Calculated properties

Tl3RbBr6 in P2_1/c, #14 by HSE06 hybrid DFT => calculated VBM–CBM gap 2.3 eV
Pu2InF8 in Cm, #8 by HSE06 hybrid DFT => calculated VBM–CBM gap 0.3 eV
BaPt in P63/mmc by r2SCAN meta-GGA => calculated VBM–CBM gap 0.0 eV
CdPbCs2O4 in I-4, #82 by HSE06 hybrid DFT => calculated VBM–CBM gap 2.3 eV